First-principles data

Fm-3m PbF2(111)/P63/mmc MoTe2(0001) interface by r2SCAN+rVV10 -> work of separation 0.289 J/m², shortest distance across 3.20 Å, interface dipole 0.0927 eV
P42/mnm TaO2(110)/P63/mmc Na3Sb(0001) by r2SCAN+rVV10 with HSE06 band edges (remark: this method failed a lab check: a barrier's change between two metals on one substrate) -> electron barrier 0.752 eV, hole barrier 0.135 eV
Fm-3m LiCl(100) on F-43m GaP(100) by r2SCAN+rVV10 -> work of separation 0.258 J/m², shortest distance across 2.51 Å, interface dipole -0.748 eV
Ta3MoNi2B4 (Amm2) by DFT (r2SCAN) -> bulk modulus 290 GPa
Fm-3m KBr(100) grown on Cmce BaSiN2(010) by r2SCAN+rVV10 with HSE06 band edges -> valence offset (film less substrate) -2.90 eV, conduction offset (film less substrate) -1.52 eV
I-42d AgAlTe2(103)/Pnma Zr3N4(100) interface by r2SCAN+rVV10 -> work of separation 1.33 J/m², shortest distance across 1.84 Å, interface dipole 1.93 eV
Fd-3m TiW(110) [bcc (110)]/F-43m BP(110) interface by r2SCAN+rVV10 -> shortest distance across 2.25 Å, interface dipole -0.446 eV
P63/mmc Ti(0001)/F-43m BN(111)B interface, fit 2 by r2SCAN+rVV10 -> shortest distance across 2.06 Å, interface dipole -0.902 eV
Pnma Ni2Ge(100)/R-3c Al2O3(11-23) by r2SCAN+rVV10 with HSE06 band edges (remark: this method failed a lab check: a barrier's change between two metals on one substrate) -> electron barrier 4.63 eV, hole barrier 3.57 eV
P63/mmc Tc(10-11)/P63mc GaN(11-20) by r2SCAN+rVV10 with HSE06 band edges (remark: this method failed a lab check: a barrier's change between two metals on one substrate) -> electron barrier 1.01 eV, hole barrier 2.19 eV
Na on InAs(001) by r2SCAN with HSE06 band edges (remark: this method failed a lab check: a barrier's change between two contacts on one III–V crystal; this method failed a lab check: a barrier's change between two nitrides or other such compounds on Si or Ge) -> electron barrier -0.882 eV, hole barrier 1.13 eV
AuNb/a-Al2O3 interface by DFT (r2SCAN) (remark: a learned potential made the glass) -> work function of the parted electrode 4.39 eV, unrelaxed work of separation 0.846 J/m²